crystal & symmetry & method & remark & energy of mixing from CuMnO2F2 and CrMnO2F2 in the Cmmm structure [meV/atom] \\
\hline
CrCuF4Mn2O4 & Immm & r²SCAN & doubtful: it includes the strain energy of another functional's geometry & 13.89 \\